Simulation summary

1. La2ScPt4Ga3 (P-4m2), neutral Pt vacancy (site 2 of 3), 30-atom cell, from the pure elements: r²SCAN energy of formation 1.93 eV
2. NbVRu2 (P4/mmm, no. 123), neutral Nb vacancy (Vac_Nb), vs. pure elements, 32 atoms/cell: HSE06 (remark: doubtful: it includes the strain energy of another functional's geometry) energy of formation 2.67 eV
3. PdSe (R3m, no. 160), neutral Pd antisite on the Se site (PdSe), selenium-rich, 30 atoms/cell: PET-OMAD-S (machine-learned potential) energy of formation 2.24 eV
4. Sr2ScRuO6 (R-3, no. 148), neutral Sc antisite on the Sr site (ScSr), vs. pure elements, 30 atoms/cell: r²SCAN (remark: not the ground state) energy of formation -0.47 eV
5. Fe5Al2 (R-3m, no. 166), neutral C interstitial (C_i), iron-rich, 28 atoms/cell: PBEsol energy of formation 1.03 eV
6. In2SbTe (P4/mmm, no. 123), neutral Te vacancy (VTe), vs. pure elements, 32 atoms/cell: SevenNet-0 (machine-learned potential) energy of formation 0.73 eV
7. Nb5Mn (P4/mmm, no. 123), neutral Mn vacancy (VMn), niobium-rich, 24 atoms/cell: r²SCAN energy of formation 2.31 eV
8. InAl3PAs3 (P3m1, no. 156), neutral As vacancy (VAs) (site 2 of 3), vs. pure elements, 32 atoms/cell: r²SCAN energy of formation 4.41 eV
9. TlCdCrCl6 (P312, no. 149), neutral Cl vacancy (VCl), vs. pure elements, 27 atoms/cell: r2SCAN+rVV10 (remark: doubtful: it includes the strain energy of another functional's geometry) energy of formation 2.57 eV
10. CsAgCl3 (I4/mmm, no. 139), neutral Cl vacancy (VCl) (5-fold site), vs. pure elements, 40 atoms/cell: r2SCAN+SOC (remark: doubtful) energy of formation 0.80 eV
11. GaAl6P6As (R3m, no. 160), neutral F interstitial (F_i), vs. pure elements, 42 atoms/cell: LDA (remark: doubtful: it includes the strain energy of another functional's geometry) energy of formation -2.51 eV
12. Ga2AlNP2 (Cm), neutral Al-on-P antisite (site 2 of 4), 36-atom cell, from the pure elements: PBEsol energy of formation 1.83 eV
13. Hf2TiPt9 (P4/mmm, no. 123), neutral Pt antisite on the Hf site (PtHf), vs. pure elements, 48 atoms/cell: PBEsol (remark: doubtful) energy of formation 3.99 eV
14. IrPd7 (Fm-3m, no. 225), neutral Ir vacancy (VIr), iridium-rich, 32 atoms/cell: MACE-MPA-0 (machine-learned potential) energy of formation 0.77 eV
15. HfZrTi2N4 (R-3m, no. 166), neutral Zr antisite on the Ti site (ZrTi), vs. pure elements, 32 atoms/cell: PBEsol energy of formation 0.14 eV
16. TiCo4Cu (F-43m, no. 216), neutral Cu vacancy (VCu), vs. pure elements, 24 atoms/cell: r²SCAN (remark: doubtful) energy of formation 1.86 eV
17. Ti5MoC4Si2 (P3m1), neutral Si vacancy (next to 6 Ti), 48-atom cell, from the pure elements: SevenNet-l3i5 (machine-learned potential) energy of formation 2.27 eV
18. CdZn7SeTe7 (Pm), neutral Te vacancy (site 1 of 7), 32-atom cell, from the pure elements: PBEsol energy of formation 3.35 eV
19. CuMn2Ge2 (Pmma, no. 51), neutral C interstitial (C_i), vs. pure elements, 30 atoms/cell: MACE-MPA-0 (machine-learned potential) energy of formation 1.53 eV
20. MgAu6In (P-6m2), neutral Au vacancy (site 2 of 2), 24-atom cell, from the pure elements: r²SCAN energy of formation 0.39 eV
21. TaW3S5Se3 (Pm, no. 6), neutral S vacancy (VS) (site 2 of 5), vs. pure elements, 24 atoms/cell: LDA (remark: doubtful: it includes the strain energy of another functional's geometry) energy of formation 4.37 eV
22. InAl3AsSb3 (Amm2, no. 38), neutral Al antisite on the In site (AlIn), vs. pure elements, 32 atoms/cell: LDA (remark: doubtful: it includes the strain energy of another functional's geometry) energy of formation -0.12 eV
23. SrMg2PtGe (I4mm, no. 107), neutral Pt self-interstitial (Pt_i), vs. pure elements, 25 atoms/cell: HSE06 (remark: doubtful: it includes the strain energy of another functional's geometry) energy of formation -0.06 eV
24. Cu3PS4 (P-43m), neutral P vacancy, 32-atom cell, from the pure elements: PET-OMAD-S (machine-learned potential) energy of formation 2.80 eV
25. NbRu3Co2Al4 (P4mm, no. 99), neutral Ru vacancy (VRu) (next to 8 Al, 1 Co and 5 Ru), vs. pure elements, 40 atoms/cell: r2SCAN+rVV10 (remark: doubtful) energy of formation 1.75 eV
26. La4PoTe3 (Pm-3m, no. 221), neutral La vacancy (VLa) (next to 6 Te), vs. pure elements, 32 atoms/cell: PBEsol (remark: doubtful) energy of formation 1.96 eV
27. CaCuO2 (Cmmm), neutral Ca vacancy, 32-atom cell, from the pure elements: PET-OMat-S (machine-learned potential) energy of formation 6.95 eV
28. FeNi5 (Amm2, no. 38), neutral Fe vacancy (VFe), iron-rich, 36 atoms/cell: PBEsol energy of formation 1.89 eV
29. YRh3P (I4mm, no. 107), neutral Rh vacancy (VRh) (12-fold site), vs. pure elements, 25 atoms/cell: PBEsol energy of formation 1.99 eV
30. MgLaSn (I4/mmm, no. 139), neutral La vacancy (VLa), vs. pure elements, 30 atoms/cell: PBEsol energy of formation 3.44 eV
31. WMnPd14 (P4/mmm, no. 123), neutral Pd vacancy (VPd) (site 2 of 5), vs. pure elements, 32 atoms/cell: PBEsol energy of formation 1.59 eV
32. orthorhombic Cu2MnGeS4, neutral H interstitial (H_i), vs. pure elements, 32 atoms/cell: r²SCAN energy of formation 0.94 eV